Crystal	Symmetry	Theory	Energy of formation [eV/atom]
C$_{13}$H$_9$Cu$_2$N$_3$O$_4$	Pc	r2SCAN+rVV10	-0.22
CoAm2O4	P-1	r2SCAN+U	-2.58
Sr5Pd2In	I4/mcm	DFT-r2SCAN	-0.53
BaCrN3	P21/m	DFT-r2SCAN	-0.76
Zn$_3$Rh$_2$NiMg$_3$	P-62m	DFT-r2SCAN	-0.30
MnCrMoV	F-43m	DFT-r2SCAN	0.03
BiGa$_2$Mg$_4$	I-4m2	DFT-r2SCAN	-0.11
Rh$_9$NiMn$_2$	P4/mmm	DFT-r2SCAN	-0.13
InZr2S4	P2/m	r2SCAN+rVV10	-1.51
LuCeLi$_2$F$_8$	I-4	r2SCAN+U	-4.01
Fe$_5$Ta$_3$B$_2$	P4/mbm	DFT-r2SCAN	-0.26
LaGeF	Cmcm	DFT-r2SCAN	-2.51